Computed values

With hybrid DFT (HSE06), we obtain for F on O's site next to Y on Hf's site in monoclinic HfO2 (P21/c) a pairing energy for EF = Ev + Eg/2 (positive = bound) of 0.52 eV, a pairing energy for n-type limit, EF = Ec (positive = bound) of 0.36 eV and a pairing energy for neutral pair from neutral constituents (positive = bound) of 5.57 eV.